TiV2Si6 in C222, (001)-oriented surface, 12.8 Å film / r²SCAN / specific surface energy: 2.32 J/m²
YbZnSn in P63mc, (10-10) surface, 15.9 Å film / optB86b-vdW (remark: doubtful: it includes the strain energy of another functional's geometry) / specific surface energy: 1.41 J/m²
TiW2 in I4/mmm, (001) surface, 9.5 Å film / EAM (force field) / specific surface energy: 3.38 J/m²
ZrCuSn in P63mc, (11-20) surface, 4.4 Å film / r²SCAN / specific surface energy: 1.37 J/m²
Zn3SeTe2 in Cc, (010)-oriented surface, 6.3 Å film / r²SCAN+D4 / specific surface energy: 0.47 J/m²
Co2Ag in P-3m1, (10-10) surface, 6.8 Å film / PBEsol / specific surface energy: 1.54 J/m²
Hf2CoAu in P2_1/m, (010)-oriented surface, 4.2 Å film / PBEsol / specific surface energy: 1.96 J/m²
La2Rh2Au in Cmmm, (110) surface, 3.8 Å film / HISS (remark: doubtful: it includes the strain energy of another functional's geometry) / specific surface energy: 1.04 J/m²